Computed values

Ho2Th (space group Immm, No. 71) by r²SCAN → V/N 31.3 Å^3/atom
Tl2LaBr5 (space group Pnma, No. 62) by r²SCAN → shear modulus 9 GPa, modulus of elasticity 24 GPa
Mn3Ge2 (space group R-3m, No. 166) by r2SCAN+DMFT at 600 K with a fixed double counting, paramagnetic → PM-state E_gap (DMFT) 0.0 eV, max. local √⟨m_z²⟩ (DMFT) 2.73 μ_B, largest dynamically screened local magnetic moment along a single axis in the paramagnetic phase (DMFT) 2.05 μ_B
ordered Ba1.5Sr0.5CaMoO6 (space group P-4m2, No. 115), (210) slab by r²SCAN → surface energy per unit area 0.95 J/m2
ThCr2Si2-type SrCo2Si2 (space group I4/mmm) by r²SCAN → negative of the reaction energy (−ΔE_r) with solid S 4.57 eV per S atom, first-stage gravimetric S uptake capacity 12.3 %
RuIn2 (space group P4/mmm, No. 123) by r²SCAN → formation energy -0.17 eV per atom
AsPO4 (space group Pnma) by G₀W₀@r2SCAN (with r2SCAN's spin-orbit coupling added) → computed G0W0+SOC direct band gap 8.00 eV, computed G₀W₀+SOC gap difference E_g(direct) − E_g(fundamental) 0.02 eV
Mg3Rh4Pb (space group R-3m, No. 166) by r²SCAN → V/N 15.6 Å^3/atom
Pd4CuHg3 (space group P4/mmm, No. 123) by r²SCAN → net spin moment 0.00 μB per atom
ZrZn2Sn (space group P4/mmm, No. 123), (111) slab by r²SCAN → surface energy per unit area 1.09 J/m2
PbMg2Cl6 (space group P-31m) by r²SCAN → shear modulus 7 GPa, modulus of elasticity 18 GPa
Ca(OH)Cl (space group P63mc, No. 186), (10-10) slab by r2SCAN+rVV10 → surface energy per unit area 0.57 J/m2
BaAl4S7 (space group Pmn21, No. 31) by G₀W₀@r2SCAN, before the exciton → computed E_g (G0W0, no excitonic correction) 5.07 eV
Sn5Te6 (space group C2/m, No. 12) by r2SCAN+rVV10 → K_0 39 GPa
olivine-type Ca2SiS4, (121) slab by r²SCAN → surface energy per unit area 0.58 J/m2
CdCr2SeS3 (space group Imm2) by HSE → crystal density 4.60 g/cm3, decomposition energy (negative if stable) 8 meV per atom
KLiZnS2 (space group I-4m2, No. 119) by AFQMC on cohesion (against r2SCAN) → cohesive energy correction ΔE_coh from AFQMC 0.03 eV per atom
TiNb2C2 (space group C2/c, No. 15) by linear response in r2SCAN → r2SCAN electron-phonon coupling strength 0.71
Cs2P3 (space group Fmmm, No. 69) by r²SCAN → formation energy -0.61 eV per atom
CdBiP (space group C2, No. 5), (13-1) slab by r2SCAN+rVV10 → surface energy per unit area 0.58 J/m2
BiSc6Se4 (space group Cmcm) by r²SCAN → V/N 21.7 Å^3/atom
Ag3F8 (space group P21/c) by r2SCAN+DMFT at 600 K, paramagnetic → max. local √⟨m_z²⟩ (DMFT) 0.95 μ_B, largest dynamically screened local magnetic moment along a single axis in the paramagnetic phase (DMFT) 0.87 μ_B, PM-phase electronic gap within DMFT 1.9 eV
MgSn2O5 (space group C2/c) by r²SCAN → formation energy -2.09 eV per atom
Rh2O3 (space group R-3c), (01-12) surface by r²SCAN → E_vac − E_VBM 5.02 eV